| Formula | Symmetry | Functional | Remark | Formation enthalpy [eV per atom] |
|---|---|---|---|---|
| Pt₃Mo | P6₃/mmc, No. 194 | DFT-HSE06 | - | -0.3 |
| Pb₃Pt₂Se₃Te₂ | R3̄m, No. 166 | DFT-PBEsol | - | -0.2 |
| FeAg12In3 | P4/mmm | DFT-PBEsol | - | 0.0 |
| Hg₂PbZn₃S₆ | P1, No. 1 | DFT-PBEsol | - | -0.5 |
| Zr₄C₂SO | R3̄m, No. 166 | DFT (LDA) | doubtful: it includes the strain energy of another functional's geometry | -1.7 |
| SnGaMn₆ | P4/mmm, No. 123 | DFT-HSE06 | not the ground state; doubtful | 0.0 |
| ordered SnReS₀.₅Te₃.₅ | P3m1, No. 156 | DFT-r2SCAN | doubtful: it includes the strain energy of another functional's geometry | 0.1 |
| Si7C5Ge2 | R3m | DFT-HSE06 | doubtful: it includes the strain energy of another functional's geometry | 0.1 |
| LiYBaTe₃ | Cmcm, No. 63 | DFT-PBEsol | - | -1.5 |
| Bi₂CuLu | P4/nmm, No. 129 | SG4 | - | -0.4 |
| NiTiSi₂ | Cmcm, No. 63 | DFT-r2SCAN | - | -0.6 |
| GaV₂B | P6₃/mmc, No. 194 | AM05 | - | -0.4 |